Q: What does MACE-MPA-0 (machine-learned potential) give for Li2NbBiSe6 (R-3)?
A: The enthalpy of formation is -0.5 eV/atom.

Task: estimate the PW91 result for orthorhombic Cd4PTe2Br (Pmm2, no. 25).
Answer: enthalpy of formation -0.4 eV/atom

Q: What does PBE give for orthorhombic VWCN (Pmm2, no. 25)?
A: The enthalpy of formation is -0.5 eV/atom.

Task: estimate the PET-OMat-S (machine-learned potential) result for orthorhombic ordered InP0.25As0.25Sb0.5 (Pmm2, no. 25).
Answer: enthalpy of formation -0.1 eV/atom

Task: estimate the r2SCAN result for monoclinic Sn2HfSiO8 (P2, no. 3).
Answer: enthalpy of formation -2.5 eV/atom

Q: What does LDA give for orthorhombic InB2N3 (Cmcm, no. 63) (remark: doubtful: it includes the strain energy of another functional's geometry)?
A: The enthalpy of formation is -0.6 eV/atom.

Q: What does PBEsol give for monoclinic ordered PbGe0.5Si0.5O4 (Pm, no. 6)?
A: The enthalpy of formation is -1.5 eV/atom.

Q: What does PBE give for TaNbP2 (Pmm2)?
A: The enthalpy of formation is -1.0 eV/atom.